Calculated properties

Formula  Space group  Case  Method  Calculated VBM–CBM gap [eV]
Na2Li2ZrO4  C2/m, No. 12  -  RS-DDH+SOC  6.38
Mg6Ga3Si2Ge  C2, No. 5  -2.4% biaxial strain in the (001) plane  DFT-PBEsol  0.00